DFT results

Task: estimate the PBEsol result for a (001)-cut slab of titanium monosilicide (≈10 Å thick, Si → Cu substitution at the outermost Si sites).
Answer: net magnetization 0.15 Bohr magnetons per atom

Q: What does PBEsol give for the (100) surface of CsCrCl3 (space group C2/m) (18.6 Å film) (remark: not the ground state)?
A: The net magnetization is 0.80 Bohr magnetons per atom.